Calculated properties

Os2B3 (P6_3/mmc, #194); HSE06; formation energy per atom: -0.3 eV atom⁻¹
C7H6Bi2 (P2_1, #4); MS0 (remark: doubtful: it includes the strain energy of another functional's geometry); formation energy per atom: 0.2 eV atom⁻¹
TiMoPtSi3 (Amm2, #38); optB88-vdW (remark: doubtful: it includes the strain energy of another functional's geometry); formation energy per atom: -0.3 eV atom⁻¹
K2SeF2Cl4 (I4/mmm, #139); r2SCAN; formation energy per atom: -1.6 eV atom⁻¹
Ge2SnSe2Te2 (C2/m); LDA (remark: doubtful: it includes the strain energy of another functional's geometry); formation energy per atom: -0.1 eV atom⁻¹
PbInN (P4/nmm, #129); PET-MAD-S 1.6 (machine-learned potential) (remark: doubtful: it includes the strain energy of another functional's geometry); formation energy per atom: 0.4 eV atom⁻¹
NiB4 (R-3m); r2SCAN; formation energy per atom: 0.0 eV atom⁻¹
TiSe2 (Pnma); rev-vdW-DF2; formation energy per atom: -1.1 eV atom⁻¹
gamma′-Ni3Al (Pm-3m); MACE-MPA-0 (machine-learned potential); formation energy per atom: -0.4 eV atom⁻¹ [observed: formation enthalpy = -37.6 kcal/mol, or -0.408 eV/atom (Cu3Au type)]
Hg5Cu3 (P4/mmm, #123); optB88-vdW; formation energy per atom: 0.2 eV atom⁻¹
Ti2Fe2Ir4CoNi3Ga4 (Fmm2); PET-OMat-S (machine-learned potential); formation energy per atom: -0.5 eV atom⁻¹
Ca5In (C2/m, #12); LDA (remark: doubtful: it includes the strain energy of another functional's geometry); formation energy per atom: -0.2 eV atom⁻¹
Pb5Te2I6 (C2/m, #12); SCAN (remark: doubtful: it includes the strain energy of another functional's geometry); formation energy per atom: -0.7 eV atom⁻¹
Sc4Sb2BiP (P-3m1, #164); BEEF-vdW; formation energy per atom: -1.0 eV atom⁻¹
SnWSSe3 (Pm, #6); MS-PBEl (remark: doubtful: it includes the strain energy of another functional's geometry); formation energy per atom: -0.2 eV atom⁻¹
Nb3Ti2Mo2 (R-3m); HSE06; formation energy per atom: 0.0 eV atom⁻¹
Sn3SeTe2 (I4/mmm, #139); WC; formation energy per atom: -0.4 eV atom⁻¹
C10F22 (P-1); r2SCAN+D3(BJ); formation energy per atom: -1.6 eV atom⁻¹
NiFe (Pm-3m, #221); r2SCAN+rVV10 (remark: doubtful: it includes the strain energy of another functional's geometry); formation energy per atom: 0.0 eV atom⁻¹
PbZn4Se5 (I-4m2, #119); MS2 (remark: doubtful: it includes the strain energy of another functional's geometry); formation energy per atom: -0.5 eV atom⁻¹
PbGe14Si (P3m1, #156); SCAN (remark: doubtful: it includes the strain energy of another functional's geometry); formation energy per atom: 0.1 eV atom⁻¹
Al5MoRh4 (P4/mmm); r2SCAN; formation energy per atom: -0.9 eV atom⁻¹
MnPd3Ag4 (Immm), spins ferromagnetic; MS1 (remark: doubtful: it includes the strain energy of another functional's geometry); formation energy per atom: -0.2 eV atom⁻¹
Al4PSb3 (R3m, #160); SevenNet-l3i5 (machine-learned potential); formation energy per atom: -0.2 eV atom⁻¹